Calculations on AgZn3 in I4/mmm with r2SCAN yield a resistivity from phonons at 300 K (in the basal plane) of 6.576 μΩ cm, a resistivity from phonons at 300 K (along c) of 8.274 μΩ cm, an electron-phonon coupling constant λ of 0.423 and an electrons' mean free path at 300 K of 14.26 nm. When Ag0.25Zn0.75 (alloy, P63/mmc) is measured, the electron–phonon coupling constant is 0.312.